Computed values

CrB-type niobium monoboride
functional: RPBE
remark: not checked against measurements
ρλ along the a axis at constant λ: 19.2 ×10⁻¹⁶ Ω m²
b-axis ρ₀λ figure of merit in the constant-mean-free-path approximation: 13.0 ×10⁻¹⁶ Ω m²
ρ₀λ product along c (constant mean free path approximation): 12.6 ×10⁻¹⁶ Ω m²
ρλ averaged over directions at constant λ: 14.4 ×10⁻¹⁶ Ω m²

AlB2-type scandium diboride
functional: r2SCAN
remark: not checked against measurements
ρλ along the a axis at constant λ: 9.99 ×10⁻¹⁶ Ω m²
ρ₀λ product along c (constant mean free path approximation): 12.1 ×10⁻¹⁶ Ω m²
ρλ averaged over directions at constant λ: 10.6 ×10⁻¹⁶ Ω m²

Heusler Pd2ZrAl in Fm-3m, r2SCAN structure
functional: r2SCAN
remark: the lattice has imaginary phonons at 295 K in one or more functionals
resistivity–mean free path product, constant-λ approximation: 11.1 ×10⁻¹⁶ Ω m²

monoclinic Pd5As in C2/m, relaxed using the r2SCAN functional, a the shortest axis and c the longest
functional: HSE06
ρ×λ figure of merit (constant mean free path, from the isotropic average of the conductivity tensor): 15.7 ×10⁻¹⁶ Ω m²